Simulation summary

LDA predicts that Ni substituting for Pt in Pt2Si (I4/mmm) (1 in 16) (remark: doubtful: it includes the strain energy of another functional's geometry) has a substitution energy of 0.5 eV.
PBE predicts that Ge_Ga in GaAgNBr (R3m) (substituted fraction x = 1/7) (remark: doubtful: it includes the strain energy of another functional's geometry) has a substitution energy of 1.4 eV.
LDA gives O substituting for N (site 4 of 4) in In3GaN4 (P3m1) (1 in 16) (remark: doubtful: it includes the strain energy of another functional's geometry) a substitution energy of -2.3 eV.
PBEsol predicts that Zn substituting for Al (next to 8 Al, 1 Nb and 3 Ta) in TaNbAl6 (C2/m) (1 in 18) has a substitution energy of 0.4 eV.